DFT results

Crystal  Symmetry  System  Method  Result  measured
zirconium diselenide  C2/m, no. 12  -  GGA-PBEsol  theoretical density 6.660 g/cm3; mean nearest-neighbour distance 2.703 Å; lattice constant a 10.26 Å; unit cell dimension b 3.604 Å; unit-cell edge length c 7.785 Å; lattice angle β of the conventional cell 120.3 deg  ZrSe2 (hexagonal, P-3m1): density 5.48 g/cm³
CsP₂RbZn₂  P3̄m1, no. 164  -  LDA  directional harmonic mean hole mass ⟨1/m_h*⟩⁻¹ 0.151 m_e  -
BiGaHRb  P3m1, no. 156  -  HSE  calculated largest energy gap near the Fermi level 0.287 eV; calculated gap between the highest occupied and lowest unoccupied levels 0.287 eV  -
Rb₂S₄ScY  P3̄m1, no. 164  (112̄0) face, 5.9 Å film  BEEF-vdW  electron affinity 2.76 eV  -
Ruddlesden–Popper O₇Sr₃Ti₂  I4/mmm, no. 139  Re(Sr) (9-fold site), 1 in 12  HSE  lattice constant a 3.903 Å; unit-cell edge length c 20.24 Å; change in average atomic volume 0.280 %  -
SrMg3Cu  P21/m  -  HISS  calculated bandgap energy 0.00 eV  -
Ta6RhNi  Pm-3  -  GGA-PBEsol  formation energy from the elements -0.21 eV per atom  -
La6CSb2  -  (111) film, about 12 Å thick (on the ordered crystal's own axes), with Y for the outermost La  GGA-PBEsol  mean nearest-neighbour distance 2.654 Å; thickness d from the bottommost to the topmost atom 8.426 Å; substituent–host nearest-neighbor distance in the film 2.323 Å  -